Computed values

triclinic Co16Si7BP8 (210) surface [P1, triclinic], slab: large; r²SCAN; ΔE_ads(H2O) at the r²SCAN level -0.71 eV; ΔE_ads(NH3) at the r²SCAN level -1.32 eV; adsorption energy of H2O relative to that of NH3 at the r²SCAN level 0.61 eV
Li2Ni23O24 [P2/m], gap: HSE06, wavelength: 589, thickness: 500; r2SCAN+U with independent particles and HSE06's gap; spread in the absorption edge across light polarizations 0.04 eV; abs. coeff. (589 nm) 0.00 per μm; theoretical maximum solar cell efficiency for a film 500 nm thick 0.0 %; independent-particle electronic dielectric constant 4.65; reciprocal dispersive power 25.6
Cu2SiSe2S [Cmc21], (100) surface; r2SCAN+rVV10; VBM depth below vacuum 5.13 eV
triclinic RbSr4GdAg6(AsO4)6 [P-1, triclinic]; r²SCAN (remark: the magnetic order is undecided); magnetic moment 0.17 μB per atom
tetragonal LaNiIrAs2 (112) surface [P4/nmm, tetragonal]; RPBE; DFT (RPBE) adsorption energy for O* 0.25 eV; CO adsorption energy using the revised PBE functional of Hammer, Hansen and Nørskov -1.39 eV; RPBE adsorption energy difference ΔE_O − ΔE_CO 1.64 eV
tetragonal Ti4Co9Al3 [I4/mmm, tetragonal]; r²SCAN; density 6.76 g/cc; ΔE vs. competing phases 25 meV atom⁻¹; crystal binding energy relative to isolated atoms 4.98 eV/atom; N(E_F) 0.31 per eV per atom
monoclinic RbAlTiO4 [P21/m, monoclinic]; r2SCAN+rVV10; B_0 104 GPa
YTa3C4 [R-3m], (01-18) surface; GGA-PBEsol; electron work function 3.46 eV